When chalcopyrite CdGeAs2 [I-42d] is calculated with rVV10, the v_L is 4.03 km s⁻¹, the v_T is 2.18 km s⁻¹ and the θ_Debye is 240 K. When it is measured, the longitudinal speed of sound is 3.78 km/s and the Debye temperature is 240.9 K (chalcopyrite, calorimetric, extrapolated to 0 K).
We ran vdW-DF2 on wurtzite BeO and found that its v_L is 12.0 km s⁻¹, its v_T is 7.44 km s⁻¹ and its θ_Debye is 1263 K. In experiments on it, the longitudinal speed of sound is 11910 m/s (porosity 0.006), the transverse speed of sound is 7.41 km/s (298 K) and the Debye temperature is 1173 K.